{"formula": "Y2GeSi", "sg": "P2_1/m, No. 11", "xc": "r2SCAN", "remark": "metallic, and in good metals electrons carry most of the heat", "Pugh's ratio B/G": 1.36, "longitudinal elastic wave velocity (vl) [km s⁻¹]": 5.83, "transverse sound velocity [km s⁻¹]": 3.55, "average sound speed v_avg [km s⁻¹]": 3.92, "Debye characteristic temperature [K]": 416, "minimum lattice thermal conductivity κ_min [W/mK]": 0.91}